Calculated properties

LaYB4C4 (space group P4/m) by r²SCAN -> density of states within about 0.4 eV of the Fermi energy 0.176 states/eV per atom